Calculated properties

CoNb3 [Pm-3n, no. 223] | r2SCAN meta-GGA | heat of formation 0.0 eV/atom